{"formula": "Fe6Ga2B", "sg": "P31m, #157", "case": "neutral missing iron atom (9-fold site), 27-atom simulation cell, with respect to the elemental phases", "xc": "MACE-MPA-0 (machine-learned potential)", "formation energy [eV]": 0.9}
{"formula": "FePt6Cu", "sg": "Fm-3m, #225", "case": "neutral iron-on-copper antisite, 32-atom simulation cell, with respect to the elemental phases", "xc": "LDA", "remark": "not the ground state; doubtful: it includes the strain energy of another functional's geometry", "formation energy [eV]": -0.3}
{"formula": "CsRbAg2HfSe4", "sg": "P2, #3", "case": "neutral missing rubidium atom, 36-atom simulation cell, with respect to the elemental phases", "xc": "r²SCAN", "formation energy [eV]": 3.3}
{"formula": "Sr8AuAs5", "sg": "I-4, #82", "case": "neutral carbon interstitial, 28-atom simulation cell, with respect to the elemental phases", "xc": "r²SCAN", "formation energy [eV]": 3.3}
{"formula": "Na8Cu5O10", "sg": "Cm", "case": "neutral Cu vacancy (site 2 of 3), 46-atom cell, from the pure elements", "xc": "r²SCAN", "formation energy [eV]": 1.2}
{"formula": "Sc4In2AlN7", "sg": "Cm, #8", "case": "neutral missing scandium atom (site 4 of 4), 42-atom simulation cell, with respect to the elemental phases", "xc": "HSE06", "remark": "doubtful: it includes the strain energy of another functional's geometry", "formation energy [eV]": 10.9}
{"formula": "Ga6Al2P7Sb", "sg": "P1, #1", "case": "neutral gallium-on-phosphorus antisite (site 7 of 7), 32-atom simulation cell, with respect to the elemental phases", "xc": "MACE-MPA-0+D3(BJ) (machine-learned potential)", "formation energy [eV]": 1.8}
{"formula": "Ti3Mo2Pt", "sg": "P4/mmm, #123", "case": "neutral missing titanium atom (next to 4 Mo, 4 Pt and 6 Ti), 24-atom simulation cell, with respect to the elemental phases", "xc": "SevenNet-0 (machine-learned potential)", "formation energy [eV]": 2.6}
{"formula": "Nb2Rh3Ni3", "sg": "Pmmm, #47", "case": "neutral rhodium-on-nickel antisite (next to 4 Nb, 4 Ni and 4 Rh), 32-atom simulation cell, with respect to the elemental phases", "xc": "r²SCAN+rVV10", "formation energy [eV]": -0.4}
{"formula": "Hf2Pd2Cu2InGa", "sg": "P-4m2, #115", "case": "neutral nitrogen interstitial, 32-atom simulation cell, with respect to the elemental phases", "xc": "PBEsol", "formation energy [eV]": -0.3}
{"formula": "CsPb2F5", "sg": "I4/mmm, #139", "case": "neutral missing lead atom, 32-atom simulation cell, with respect to the elemental phases", "xc": "SevenNet-0 (machine-learned potential)", "formation energy [eV]": 3.5}
{"formula": "Ag3SbSe3", "sg": "R-3, #148", "case": "neutral helium interstitial, 28-atom simulation cell, with respect to the elemental phases", "xc": "HSE06", "remark": "doubtful: it includes the strain energy of another functional's geometry", "formation energy [eV]": 0.3}
{"formula": "Cd4HgZnTe6", "sg": "Cm, #8", "case": "neutral hydrogen interstitial, 36-atom simulation cell, with respect to the elemental phases", "xc": "PET-OMAD-S (machine-learned potential)", "formation energy [eV]": 0.9}
{"formula": "MgPd4In3", "sg": "I4/mmm, #139", "case": "neutral palladium-on-magnesium antisite, 32-atom simulation cell, with respect to the elemental phases", "xc": "MS-B86bl", "remark": "doubtful: it includes the strain energy of another functional's geometry", "formation energy [eV]": 1.1}
{"formula": "Co3Al3Si", "sg": "R-3m, #166", "case": "neutral silicon self-interstitial, 28-atom simulation cell, with respect to the elemental phases", "xc": "r²SCAN+rVV10", "formation energy [eV]": -0.4}
{"formula": "grattarolaite (Fe3PO7)", "sg": "R3m, #160", "case": "neutral phosphorus-on-iron antisite, 33-atom simulation cell, with respect to the elemental phases", "xc": "r²SCAN", "remark": "not the ground state; doubtful", "formation energy [eV]": -1.8}